Calculated properties

InAs (indium monoarsenide), (110) surface, 12.9 Å slab
functional: PBE
surface energy σ: 0.5 J/m²
measured: surface energy = 0.43 J/m² (single crystal, (110) face, indentation)

HfN2TiZr2(010) surface (space group Amm2), 11.5 Å slab
functional: PET-OMAD-S (machine-learned potential)
surface energy σ: 2.1 J/m²

CaMnO3 (space group Pnma), (100) surface, 10.7 Å film
functional: MACE-MPA-0 (machine-learned potential)
remark: not the ground state
surface energy σ: 0.9 J/m²

C3Ta2V(010) surface (space group C2/c), 9.3 Å slab
functional: PBE
remark: doubtful: it includes the strain energy of another functional's geometry
surface energy σ: 3.1 J/m²

rock-salt ytterbium(II) telluride(001) surface, 9.3 Å slab
functional: r2SCAN+D4
remark: doubtful: it includes the strain energy of another functional's geometry
surface energy σ: 0.5 J/m²

Ge2MoSi4W2(100) surface (space group Fmm2), 9.2 Å slab
functional: PET-OMAD-S (machine-learned potential)
surface energy σ: 2.0 J/m²

InN6Sc5(100) surface (space group C2/m), 9.5 Å slab
functional: PET-MAD-S 1.6 (machine-learned potential)
surface energy σ: 2.9 J/m²

2H-copper aluminum dioxide(11-20) surface (space group P6_3/mmc), 5.7 Å slab
functional: SevenNet-l3i5 (machine-learned potential)
surface energy σ: 1.1 J/m²

As3GaIn2(11-20) surface (space group P3m1), 4.3 Å slab
functional: MACE-MPA-0 (machine-learned potential)
surface energy σ: 0.4 J/m²

H4HfZr(010) surface (space group C2/m), 7.0 Å slab
functional: PBE
surface energy σ: 1.8 J/m²

MnCoP (space group Pnma), (010) surface, 5.1 Å film
functional: PET-OMat-S (machine-learned potential)
surface energy σ: 2.1 J/m²

CoCu3(110) surface (space group Fm-3m), 8.1 Å slab
functional: PBE
surface energy σ: 1.5 J/m²